Computed values

## the second transition state in the aqueous cleavage of the Si-O bond of Si(OH)3-OB(OH)2 (a cluster model of borosilicate glass) by OH⁻, 3 further explicit waters, etchant at 1 mol/L, associative path; at this point: Si-O breaks
B3LYP-D4/C-PCM results
Si–O_LG distance (LG: leaving group): 2.264 Å
imaginary frequency (absolute value): 173 1/cm

## the first transition state in the aqueous cleavage of the Si-O bond of Si(OSiH3)(OH)2-OSiH3 (a cluster model of SiO2) by HF with H3O⁺, 3 further explicit waters, etchant at 1 mol/L, its parts already together, associative path; at this point: Si-F forms and 3 H transfers
B3LYP-D4/C-PCM results
Si–O_LG distance (LG: leaving group): 1.624 Å
imaginary frequency (absolute value): 189 1/cm
length of the partially formed Si-F bond: 2.197 Å
angle between the incoming and leaving groups at the reaction center: 83 deg

## third intermediate in the aqueous cleavage of the Si-O bond of Si(OSiH3)2F-OSiH3 (a cluster model of SiO2) by water (helped by H3PO4), 3 further explicit waters, etchant at 1 mol/L, associative path; at this point: adduct
B3LYP-D4/C-PCM results
Si–O_LG distance (LG: leaving group): 1.920 Å

## first transition state in the aqueous cleavage of the Si-O bond of Si(OH)3-OB(OH)2 (a cluster model of borosilicate glass) by water, 3 further explicit waters, in pure water, associative path; at this point: Si-O forms
B3LYP-D4/C-PCM results
Si–O_LG distance (LG: leaving group): 1.692 Å
imaginary frequency (absolute value): 136 1/cm
length of the partially formed Si-O bond: 2.247 Å
angle between the incoming and leaving groups at the reaction center: 177 deg

## first transition state in the aqueous cleavage of the Si-O bond of SiF2-O in the ring SiF2O(SiH2O)4 (a cluster model of SiO2) by water, 3 further explicit waters, in pure water, associative path; at this point: Si-O forms
B3LYP-D4/C-PCM results
Si–O_LG distance (LG: leaving group): 1.613 Å
imaginary frequency (absolute value): 136 1/cm
length of the partially formed Si-O bond: 2.200 Å
angle between the incoming and leaving groups at the reaction center: 81 deg

## first transition state in the aqueous cleavage of the Si-O bond of Si(CH3)2-O in the ring Si(CH3)2O(SiH2O)2 (a cluster model of a low-k organosilicate) by F⁻, 3 further explicit waters, etchant at 1 mol/L, associative path; at this point: Si-F forms
B3LYP-D4/C-PCM results
Si–O_LG distance (LG: leaving group): 1.681 Å
imaginary frequency (absolute value): 96 1/cm
length of the partially formed Si-F bond: 2.142 Å
angle between the incoming and leaving groups at the reaction center: 81 deg

## first Si-O hydrolysis transition state (SiO2 cluster model Si(OH)3-OSiH3, aqueous), no further explicit waters, etchant at 1 mol/L, associative path; at this point: Si-O forms
B3LYP-D4/C-PCM results
Si–O_LG distance (LG: leaving group): 1.702 Å
imaginary frequency (absolute value): 74 1/cm
length of the partially formed Si-O bond: 1.932 Å
angle between the incoming and leaving groups at the reaction center: 82 deg

## second transition state (TS2) on the pathway in which H2PO4⁻ attacks Si(OSiH3)(OH)2-OSiH3 (a cluster representing SiO2) in water and breaks its Si–O bond, 3 further explicit waters, etchant at 1 mol/L, associative path; at this point: Si-O breaks and H transfer
B3LYP-D4/C-PCM results
Si–O_LG distance (LG: leaving group): 1.898 Å
imaginary frequency (absolute value): 676 1/cm